First-principles data

formula, case, functional, remark, length of the newly formed Cl-Si bond in the product [angstrom]
a-SiO2 with 4.1 F/nm², "ligand transfer F* + SiHCl(CH3)2 → Cl* + SiHF(CH3)2, which hands Cl to a top Si atom (originally bonded to 3 O and 1 F), 1.45 nm² surface cell", r2SCAN+rVV10, one patch of a glass that a learned potential made, 2.01